Calculated properties

## Na4H3I (Pm-3m)
PET-OMAD-S (machine-learned potential) results
elastic Debye temperature θD: 278.1 K